Compound, System, Functional, Remark, Result
the gas-phase dissociation ZrF2Cl → ZrF2 + Cl, -, B2GP-PLYP-D3(BJ)//ωB97X-D3(BJ), not checked against measurements; a ground state's spin is unsure, BDE at 0 K 5.40 eV
amorphous HfO2 surface bearing 6.7 OH groups per nm², "N,N-dimethylaniline adsorbed, cell footprint 1.19 nm²", transition-state theory on HSE06-D3(BJ)//r2SCAN+rVV10, not checked against measurements; one patch of a glass that a learned potential made, Arrhenius E_des for intact molecular desorption at 250 °C 1.21 eV; log10 of the molecular desorption rate constant in s⁻¹ at 150 °C 4.3; log10 of the molecular desorption rate constant in s⁻¹ at 250 °C 7.0; log10 of the molecular desorption rate constant in s⁻¹ at 350 °C 8.9; log10 of the molecular desorption rate constant in s⁻¹ at 450 °C 10.2